Calculations on NbW2CN2 (space group Cm) with WC yield an electronic density of states near the Fermi level (within about 0.2 eV) of 0.304 states/eV per atom.
Calculations on GeZrO₄ (space group P2₁/m) (+2% uniaxial strain along [010]) with HSE06@PBE yield a computed VBM–CBM gap of 5.53 eV.
With DFT-PBE, we obtain for WVSi2 (space group Pmm2) (+2.4% biaxial strain in the (010) plane) a mean atomic volume of 14.4 Å³/atom.
With vdW-DF2, we obtain for TiPBr (space group P6̄m2) (+1.5% biaxial strain in the (0001) plane, other dimensions held) (remark: doubtful: the gap is so narrow that the bands may be crossed or inverted) a computed E_g^dir of 0.178 eV.
With PET-OMat-S (machine-learned potential), we obtain for LaBiIn2O6 (space group P-3m1) (-1.6% biaxial strain in the (0001) plane) an energy difference ΔE with respect to the unstrained lattice of 4.551 meV per atom and a ⟨σ_∥⟩ (tension positive) of -2.945 GPa.
With PBE+U, we obtain for rhombohedral FeF3 (space group R-3c) (+3% biaxial strain in the (0001) plane, other dimensions held) a maximum spin magnetic moment on a single atom of 4.463 μB. Experiment gives unstrained FeF3 (rhombohedral, R-3c) an ordered moment of 4.45 μB (for Fe, neutron diffraction).
Calculations on AuScBr4 (space group C2/m) with DFT (LDA) yield a harmonic mean of the directional hole effective masses of 0.964 mₑ.
With DFT (r2SCAN), we obtain for Fe₃O₄ (iron(II,III) oxide) (space group F4̄3m) an electronic density of states near the Fermi level (within about 0.4 eV) of 0.418 states/eV per atom, a spin polarization near E_F of -95.03 % and a maximum spin magnetic moment on a single atom of 3.995 μB. In experiments on Fe3O4 (Fd-3m), the ordered moment is 3.82 μB (single crystal, for Fe, 298 K, A (tetrahedral) site, 1.2% Ti, room temperature uncertain).
With PBE0, we obtain for SnH₄ (stannane) (space group Pban) a computed E_g^dir of 6.860 eV.
With DFT-PBEsol, we obtain for IrCo₂Cu₂Al₁₀ (space group P4mm) (+3% biaxial strain in the (001) plane) a unit cell dimension a of 4.299 Å, a c-axis lattice parameter of 13.19 Å, a calculated density of 4.815 g/cm^3, an average distance from each atom to its closest neighbor of 2.505 Å, a smallest first-neighbour distance of copper of 2.518 Å and a longest center-to-vertex distance in the Cu coordination polyhedron of 2.695 Å.
With rSCAN, we obtain for TiSi2 (space group Fm-3m) (remark: doubtful: it includes the strain energy of another functional's geometry) an energy per atom referenced to the Fddd structure of 698.5 meV per atom.
Calculations on CaGa₂ (space group R3̄m) with DFT-PBEsol yield a ρλ perpendicular to the c-axis of 10.51 10⁻¹⁶ Ω m² and a ρ × λ parallel to the c axis of 23.02 10⁻¹⁶ Ω m².
With PBE0, we obtain for Ca₄PNbS₈ (space group C2/m) a computed VBM–CBM gap of 0.00 eV.
Calculations on SnSi₃C₄ (space group Amm2) with DFT-PBEsol yield a harmonic mean of the directional hole effective masses of 0.453 mₑ, a Hill shear modulus of 144.4 GPa and an E_VRH of 346.9 GPa.
Calculations on CrMoC₂ (space group P4/mmm) (on the lattice of CrTaC2) with DFT-PBEsol yield an elastic stiffness c12 of 173.4 GPa, an elastic stiffness c13 of 102.5 GPa, an elastic stiffness c33 of 547.0 GPa, an elastic stiffness c44 of 105.6 GPa and a maximum spin magnetic moment on a single atom of 1.957 μB.
Calculations on MnTe (manganese telluride) (space group Fm3̄m) (+1% biaxial strain in the (111) plane) with hybrid DFT (HSE06) (remark: not the ground state) yield a maximum spin magnetic moment on a single atom of 4.547 μB. In experiments on unstrained MnTe (NiAs type, P63/mmc), the ordered moment is 5 μB (for Mn).